First-principles data

DFT (PBE) gives the (111) surface plane of L12 ScAl3 (Pm-3m, #221) (11.8 Å thick film) a N(E) within ~0.2 eV of E_F of 0.469 states/eV per atom.
DFT (PBEsol) gives ScAlTaVO8 (I-4, #82) a m_e* of 1.08 mₑ.
PET-OMat-S (machine-learned potential) predicts that GaBP2 (R3m, #160) has a Hill shear modulus of 71.37 GPa, a polycrystalline Young's modulus (Hill) of 174.3 GPa, a single-crystal elastic constant C11 of 188.9 GPa, a single-crystal elastic constant C12 of 47.49 GPa, a single-crystal elastic constant C13 of 54.18 GPa and a single-crystal elastic constant C33 of 260.8 GPa.
DFT (PBEsol) gives a (111) film of Mg2Ge (about 11 Å thick, with Ca for the outermost Mg) (remark: doubtful) a work function φ of 2.0 eV.
DFT (PBEsol) gives a vanadium-on-Nb substitution in TiNbAl6 (Cmmm, #65) (1-in-4 replacement) a cell parameter a of 5.380 Å, a length of lattice vector b of 8.531 Å, a length of lattice vector c of 5.380 Å, a mean dopant–neighbour distance over the 12 closest atoms of 2.775 Å and a relative variation of the volume per atom of -1.002 %.
PET-MAD-S 1.6 (machine-learned potential) predicts that BeGeAs2 (R3m, #160) has a Hill shear modulus of 49.03 GPa, a polycrystalline Young's modulus (Hill) of 118.4 GPa, a single-crystal elastic constant C11 of 143.2 GPa, a single-crystal elastic constant C12 of 37.44 GPa, a single-crystal elastic constant C13 of 26.46 GPa and a single-crystal elastic constant C33 of 140.9 GPa.
DFT (PBE) predicts that a neutral Li interstitial defect in ordered Hf0.25Zr0.75O2 (Amm2, #38) (pure-element reservoirs, 24-atom supercell) (remark: doubtful: it includes the strain energy of another functional's geometry) has an E_f of 2.0 eV.
DFT (PBE) predicts that N substituting for O (site 1 of 6) in LaGd3O6 (Pm) (1 in 18) has a substitution energy of 5.3 eV.
RPBE predicts that SnSiGe4N8 (Pm) (remark: doubtful) has a directional harmonic mean hole mass ⟨1/m_h*⟩⁻¹ of 4.316 mₑ.
MEAM (force field) gives the (001) surface plane of fcc Li (17.2 Å thick film) a γ_surf of 0.4 J m-2.
PBE+D3(BJ) predicts that ordered AgI0.5Br0.5 (P4/nmm, #129) (remark: doubtful: it includes the strain energy of another functional's geometry) has a formation energy from the elements of -0.5 eV/atom.
DFT (PBE) predicts that the (100) surface plane of ordered KCl0.6Br0.4 (Immm, #71) (4.5 Å thick film) (remark: doubtful: it includes the strain energy of another functional's geometry) has a γ_surf of 0.2 J m-2.